| crystal | symmetry | system | theory | remark | result |
|---|---|---|---|---|---|
| SnTe4Tl2Zn2 | C2/m | - | MS0 | doubtful: it includes the strain energy of another functional's geometry | ΔH_f -0.3 eV/atom |
| monoclinic zirconium(IV) molybdate | C2/c | +2% uniaxial strain along [100] | PET-MAD-S 1.6 (machine-learned potential) | - | strain energy per atom 1.271 meV/atom; longitudinal stress in uniaxial tension (+) or compression (−) 1.651 GPa |
| CdCu2GeTe4 | I-42m | - | AM05 | - | volume 28 Å^3/atom |
| AgAs4Ba4Li3 | Imm2 | - | r²SCAN | - | theoretical density 4.929 g/cm3; mean nearest-neighbor separation 2.924 angstrom; lattice parameter a 4.625 angstrom; b lattice parameter 17.79 angstrom; unit-cell parameter c 8.004 angstrom; average distance from the As site to its 3 nearest neighbors 2.669 angstrom |
| magnesite (magnesium carbonate) | - | +1.5% biaxial strain in the (0001) plane | LDA | - | electron band mass 1.20 m_e |
| Si3CSn2 | Imm2 | - | HSE06 | - | bulk modulus 90 GPa |
| Zr2N | P-3m1 | - | SevenNet-0 (machine-learned potential) | - | volume 16 Å^3/atom |
| Mg4O5Zn | I4/m | - | DD-RSH-CAM | - | calculated minimum direct energy gap 7.381 eV |
| NaSbSr | F-43m | - | MS2 | - | volume 37 Å^3/atom |
| Cl6CsInK2 | R3 | -1% biaxial strain in the (0001) plane | LDA | - | volume 31 Å^3/atom |
| F5SrTi | C2/c | - | SevenNet-0+D3(BJ) (machine-learned potential) | - | ΔH_f -3.6 eV/atom |
| Cs4H4S2TeSe | Cm | - | PET-MAD-S 1.6 (machine-learned potential) | - | ΔH_f -0.8 eV/atom |